Calculated properties

Task: estimate the r2SCAN result for W impurity at the bcc Mo Σ7 (321)[-111] symmetric tilt GB (substitutional at a Mo site 3.6 Å from the GB plane, one solute per 0.93 nm²) (remark: this method missed its lab check).
Answer: segregation energy from substitutional solution in bulk molybdenum (negative when the solute is bound) 0.03 eV